Simulation summary

Formula & Symmetry & Case & Functional & Remark & Result \\
\hline
platinum monoboride & R$\bar{3}$m, No. 166 & substitutional Cu impurity at the Pt site, substituted fraction x = 1/14 & PBEsol & - & density of states within about 0.4 eV of the Fermi energy 0.183 states/eV per atom \\
Sr$_3$Sc$_2$O$_5$Te & P4/mmm, No. 123 & substitutional P impurity at the O site (4-fold site), 10% P-doped & r2SCAN+SOC & - & total spin moment m$_s$ of the cell 0.990 μ_B; maximum site-projected spin moment 0.320 μ_B; magnitude of the largest atomic orbital magnetic moment 0.003 μ_B \\
Ca$_2$ZnGa$_6$ & C2/m, No. 12 & - & WC & doubtful: it includes the strain energy of another functional's geometry & enthalpy of formation -0.4 eV atom⁻¹ \\
Sr$_3$ScIn$_{12}$ & P4/mmm, No. 123 & neutral Sr vacancy defect (site 2 of 2), 32-atom cell, chemical potentials of the pure elements & PET-OMat-S (machine-learned potential) & - & defect formation enthalpy ΔH$_f$ 1.9 eV \\